DFT results

At the r²SCAN+rVV10 level, SnGe2Te3 in Cm shows a magnetic moment per atom of 0.00 Bohr magnetons per atom.
At the DFT-r2SCAN level, AgCu2Sc3Se6 in P31m shows a magnetic moment per atom of 0.00 Bohr magnetons per atom.